Simulation summary

PBEsol run on LiGaS2 [R-3m, #166] finished: elastic tensor component C33 = 96.26 GPa, elastic tensor component C44 = 33.53 GPa, ν (Hill average) = 0.220, polycrystalline longitudinal elastic wave velocity vl = 5.729 km/s, speed of sound (shear waves, polycrystal) = 3.431 km/s, ΘD (elastic) = 447.4 K
HSE06@PBE run on PdPtSe2S2, nanosheet, uniaxial strain εxx = +2.25%, x ∥ shortest lattice vector finished: calculated minimum direct band gap = 2.288 eV
PBEsol+D3(BJ) run on Zn3Pb2SiCl18, nanosheet finished: formation energy = -1.03 eV atom⁻¹
PBE run on Fe6GaSn [P-6m2, #187], ferromagnetic order finished: net magnetic moment μ = 1.65 Bohr magnetons per atom